Simulation summary

## clean Si(001)-2×1 with rebonded SB steps, reaction H2O(g) → OH* + H* (dissociative adsorption) at two neighbouring rebonded atoms at a step's foot (bare Si and bare Si), 4.73 nm² cell
r²SCAN+rVV10 results
remark: this method missed its lab check on barriers; the steps were kept buckled, though a level form with spins is lower in some methods
activation energy from the adsorbed state: 0.10 eV
transition-state energy relative to the separated reactants: -0.85 eV

## a-SiO<sub>2</sub> slab with 4.1 surface OH per nm², reaction C2H2N3* + H* → triazole at a full inhibitor layer of 1,2,4-triazole (bound by triazole + OH* → C2H2N3* + H2O; 3.4 per nm²), 1.45 nm² supercell
r²SCAN+rVV10 results
remark: this method missed its lab check on layers' densities and losses; a lower path may exist; one patch of a glass that a learned potential made; the products lie above the transition state; the slab has a lower form
kinetic barrier: 1.00 eV